DFT results

rhombohedral lanthanum aluminium oxide, Si_Al–Mg_Al complex, charge state 0, C1 symmetry by DFT (r2SCAN) → average distance between the defect Si atom and 2 neighboring O atoms 1.776 Å, total magnetic moment (spin contribution) 0 μB